Compound; Symmetry; System; Theory; Remark; ⁶⁷Zn isotropic hyperfine interaction A_iso [MHz]; ⁶⁷Zn anisotropic hyperfine constant b (A∥ = a + 2b) [MHz]
wurtzite zinc oxide; -; complex formed by gallium at the zinc position and a missing zinc atom, charge 0, spin 1/2, about C1 symmetry, nucleus: Zn with 4 O at 1.97 to 1.98 Å, 3.55 Å from the atom with the most spin; HSE; the isotropic part lacks core polarization; -1.78; -0.10
monoclinic IGZO; P2/m; complex formed by antisite zinc on the gallium sublattice and antisite zinc on the gallium sublattice, Ga and Zn ordered in rows, charge 0, spin 1, about C2h symmetry, nucleus: Zn with 5 O at 1.96 to 2.20 Å, 2.04 Å from the atom with the most spin, mean of 4 alike; r²SCAN on HSE06 geometries; the isotropic part lacks core polarization; -8.18; -0.75